* amorphous Ga-Zn oxide (Ga:Zn = 1:5), O atom (bonded to 1 Ga and 3 Zn at 1.83 to 2.14 Å), defect-free, quenched sample 7: r²SCAN with semicore states (remark: such values missed their lab check; a learned potential made the glass) ¹⁷O quadrupole coupling C_Q (eQV_zz/h) 2.45 MHz
* bixbyite In2O3 (Ia-3), Cd on In's site, charge +1, spin 1, on the In site with 6 O at a mean 2.19 Å, about C2 symmetry, nucleus: O with 3 In at 2.19 to 2.29 Å and 1 Cd at 2.36 Å, with the most spin, mean of 2 alike: PBEsol on HSE06 geometries (remark: a lower, rearranged state exists) isotropic ¹⁷O hyperfine constant A_iso -7.76 MHz, axial component of the ¹⁷O hyperfine tensor, (A∥ − A_iso)/2 -28.2 MHz, ¹⁷O quadrupolar coupling constant CQ -4.83 MHz, net spin within the atom's Voronoi cell 0.376 electrons
* 4H-SiC (P63mc), interstitial Pt, 4H polytype, neutral: HSE06 (remark: from a small supercell, whose images affect the defect strongly) minimum principal value of the onsite force-constant tensor Φii of the platinum atom 13.6 eV/Å², on-site force constant of Pt along the intermediate principal axis 32.6 eV/Å², on-site force constant of Pt along the stiffest direction 51.2 eV/Å²
* SiO2-covered Si3N4, Si atom (bonded to 3 N at 1.76 to 1.78 Å; 1.8 Å from the defect's centre; 6.5 Å into the amorphous Si3N4 from the interface) at an N vacancy (charge -3; 6.2 Å into the amorphous Si3N4 from the interface) in a stack: r²SCAN ΔSCF on HSE06 geometries (remark: atoms' shifts narrowly missed their lab check; one small model of the interface; not converged with the cell's size; the frozen core made Si's shifts 12% too large in test molecules) change in the same atom's Si 2p binding energy on introducing the defect -3.10 eV
* SiH2Cl adsorbed on Si-terminated IrSi(011) (axes b < a < c) precovered with 7.6 Si per nm², 1.57 nm² cell: r²SCAN+rVV10//rev-vdW-DF2 (remark: the same calculation in rev-vdW-DF2 missed its lab check on clean surfaces) E_form (ref. SiH4(g), HCl(g), H2(g)) -1.74 eV, change in adsorption energy relative to the clean surface (positive = weaker binding) 0.95 eV
* MgO, C-on-O substitution, μ_tot(q = -1) = 1 μB, μ_tot(q = -2) = 0 μB: r2SCAN (remark: the carrier changes its orbital on the way; from an extrapolated curve; such barriers missed their lab check, and real ones can be far lower) classical hole capture barrier at charge -2 from the configuration coordinate diagram 2.21 eV
* a-InZnO (In:Zn = 5:1), In atom (neighbours O at 2.03, 2.04, 2.11, 2.24 and 2.44 Å; nearest metal In at 3.00 Å; 3.77 Å from the defect) at an O vacancy holding one H (charge 0; as H on metal; the missing O was bonded to 4 In; nearest metals In at 1.8 Å, In at 2.4 Å, In at 2.7 Å, In at 2.7 Å and Zn at 3.4 Å): LAK on r²SCAN geometries (remark: not checked against measurements; a learned potential made the glass; it may ionize in a larger cell; the isotropic part lacks core polarization; this form is never the stable one in HSE06) isotropic hyperfine parameter a for In-115 5.4 MHz, A_min(¹¹⁵In) (hyperfine principal value of smallest magnitude) -4.9 MHz, intermediate-magnitude principal value of the ¹¹⁵In hyperfine tensor -8.4 MHz, largest-magnitude eigenvalue of the In-115 hyperfine matrix 29.6 MHz
* β-Si3N4 (P63/m), As on Si's site, charge -3, As relaxed off the site, like an interstitial beside a vacancy, no free-carrier scattering, 1e20 defects/cm³, averaged over directions: PBEsol (partly with r²SCAN force constants) + T-matrix and Boltzmann transport (remark: the same calculation in r2SCAN missed its lab check on dopants that give free carriers; the defect's scattering is probably a little low; this method makes the pure crystal's conductivity far too high) LTC at 300 K with the defect modelled solely by changes in interatomic force constants 58.0 W/(m·K)
* monoclinic HfO2, N at an interstitial site next to a Zr-on-Hf substitution, charge +3, atom: Zr with 6 O at 1.99 to 2.31 Å and 1 N at 2.36 Å, part of the defect: r²SCAN ΔSCF (remark: such values missed their lab check, which had only other elements) ΔEB(Zr 3d) relative to Zr_Hf (q = 0) 0.24 eV, initial-state contribution to the Zr 3d core-level shift relative to substitutional Zr on the Hf site in charge state 0 0.25 eV, final-state component of the Zr 3d CLS (vs. Zr_Hf with q = 0) -0.01 eV
* amorphous InGaZnO_x (In/Ga/Zn molar ratio 5/1/3), In atom (bonded to 6 O; to 5 O without the defect; 3.72 Å from the defect) at an O vacancy (charge +2; the missing O was bonded to 2 In and 2 Zn; nearest metals Zn at 2.4 Å, In at 2.6 Å, Zn at 2.6 Å, In at 2.7 Å and In at 3.3 Å): HSE06 on r²SCAN geometries (remark: such values missed their lab check, which had only other elements; a learned potential made the glass; includes a lasting rearrangement of the glass; the sign means little, as η is near 1) ¹¹⁵In NQCC (C_Q) 385 MHz
* MgZnO2 (Pmc2₁) with 12.5% Sn substitution for Zn (2.6×10²¹ cm⁻³), ordered alloy, periodically repeated neutral dopants, lattice constants fixed at the undoped r2SCAN values, no SOC: LAK on r²SCAN geometries (remark: not checked against measurements; the host is distorted throughout the cell) Ē(Sn p, CB) − E_VBM 5.70 eV, bottom of the Sn p level in the conduction band (above the valence band edge) 4.99 eV, upper bound of the Sn p resonance in the conduction band above the VBM 7.20 eV, filling of the conduction-band Sn p level 0.0 %, share on Sn of the Sn p level in the conduction band 32 %
* the gas-phase abstraction Cu(iPr-amd) + OH → Cu(CH3CH(CH3)NC(CH2)NCH(CH3)CH3) + H2O, iPr-amd: N,N'-diisopropylacetamidinate: ωB97X-D3(BJ) reaction entropy ΔSr (298 K, 1 bar) 5.6 J/(mol K)
* BN (F-43m), vanadium (V, which isn't a vacancy) on B's site, net spin 2 μB at charge 0 and 3 μB at charge -1: HISS (remark: such values missed their lab check) emission linewidth at 0 K for hole capture by the -1 charge state 0.56 eV
* α-cristobalite SiO2(101) surface with 4.9 single silanol groups per nm², band of the C-C stretch of CH bonded to two C and Mg (the lower in wavenumber of 2 such; one mode per cell) at the reacting site after the step O-SiMe3* + MgCp2 → O-Mg(C5H5)* + Si(C5H5)Me3 (earlier: SiMe3(NMe2) binds at O-H and loses NMe2 as HNMe2), 1.6 nm² surface cell: PBEsol (remark: such values missed their lab check in r2SCAN+rVV10; the product may have lower forms) harmonic normal-mode frequency 1125 cm^-1
* Cl_O in amorphous In-Ga-Zn-O (In:Ga:Zn = 2:1:1), on a host O site, original nearest neighbours Ga (1.83 Å), Ga (1.84 Å) and Zn (2.03 Å): r2SCAN (remark: a learned potential made the glass; not checked against measurements; one site in one model) O vacancy filling energy relative to ½Cl2 (q = +2 empty, q = +1 filled, EF at the CBM, negative if exothermic) -0.83 eV
* an antiparallel bilayer of CdI2-type ZnBr2 on HfSe2 in AbC BaC stacking, sites lettered from the bottom, anions in capitals, strained to a common lattice: rev-vdW-DF2 (remark: not checked against measurements) electrostatic potential difference (vacuum above minus vacuum below) 49.0 mV, in-plane rigid-layer mode frequency 11.3 cm^-1, rigid-layer compressional mode frequency 27.3 cm^-1
* gas-phase dissociative ionization e⁻ + VEt3(OH) → VEt3⁺ (rearranged) + OH + 2 e⁻: ωB97M-V//ωB97X-D3(BJ) (remark: not checked against measurements) thermochemical threshold at 0 K 10.61 eV
* Si(110) covered with hydrogen except at the reacting site, band of the Si-H stretch of SiH bonded to three Si (the higher in wavenumber of 2 such; 3 modes per cell) at the reacting site after the step GaCl3(g) → GaCl2* + Cl* (at two bonded surface atoms (bare Si and bare Si)), 1.3 nm² surface cell: PBEsol (remark: not checked against measurements; the product may have lower forms; rough, from few k-points) IIR per cell (in-plane, x + y) 110 km/mol
* amorphous InGaZnO_x (In/Ga/Zn molar ratio 1/1/4), O atom (bonded to 2 In and 1 Ga; 3.36 Å from the defect) at an O vacancy with one H 4.2 Å away (charge -1; as H on metal; the missing O was bonded to 4 Zn; the metals nearest to the vacant site are Zn at 1.5 Å, Zn at 1.7 Å, In at 2.1 Å, Zn at 2.7 Å and Zn at 3.3 Å): HSE06 on r²SCAN geometries (remark: such values missed their lab check; a learned potential made the glass; it may ionize in a larger cell; metals trap two of the electrons, and in HSE06 such forms are almost never as stable as charge +1) ¹⁷O quadrupole coupling C_Q (eQV_zz/h) 4.98 MHz
* the reaction Hf(CH3O)(MeCp)2(CH3)* + H* → Hf(MeCp)2(CH3)* + CH3OH* on Si-terminated HfSi(210) (axes b < c < a): harmonic transition-state theory on rev-vdW-DF2 (remark: this method missed its lab check on barriers) base-10 logarithm of the per-site forward rate constant in s⁻¹ at 200 °C and unit coverages -4.6, base-10 logarithm of the per-site forward rate constant in s⁻¹ at 300 °C and unit coverages -1.5, base-10 logarithm of the per-site forward rate constant in s⁻¹ at 400 °C and unit coverages 0.7, log10 of the reverse rate constant in s⁻¹ at 300 °C, per site at unit coverages 1.2
* AlN:Te (P63mc, [Te] = 3.0×10²¹ cm⁻³, 6.25% of N sites), periodically repeated neutral dopants, lattice constants fixed at the undoped r2SCAN values, no SOC: LAK on r²SCAN geometries (remark: not checked against measurements; the structure may be peculiar to so small a cell) doping-induced valence band edge shift (aligned at the host cores) 0.503 eV, VBM spectral weight 56 %, Te share of the VB edge 30 %, spin splitting at the top of the valence band (E_minority − E_majority) 0.020 eV
* AlN (0001) face with adsorbed fluorine (F/top-layer Al atomic ratio = 0.75), surface F atom (bonded to Al; 0.1 Å below the adsorbate-free surface's top heavy atom; F-Al 1.66 Å; one of 3 alike) beside intact adsorbed SiMe3Cl, coverage 1.00 × 10¹⁴ cm⁻²: PBEsol ΔSCF on r²SCAN+rVV10 geometries (remark: its lab check passed, but had no case like this; the slab has an unscreened polarization field; the slab's own field lowers the top's lines by roughly 0.55 eV against the substrate's; at best metastable, as a reacted form is lower; a bond of the surface opens) F 1s binding energy (referenced to the vacuum level of the adsorbate-free surface, calibrated to one measured line) 690.18 eV
* single interstitial La atom in a-SiBCN:H with 8% H, charge state +1, averaged over cells: r2SCAN (remark: the glass is a bond-switching model; charge or spin leaves the guest in some cells; an electronic state is unsure) glass strain energy at the top of the migration barrier 4.77 eV
* GaAs, diffusion of the Zn_Ga-Va_Ga complex, path: the lowest for long-range travel, charge -4: PBEsol (remark: the pair may not be bound) diffusion energy barrier 1.80 eV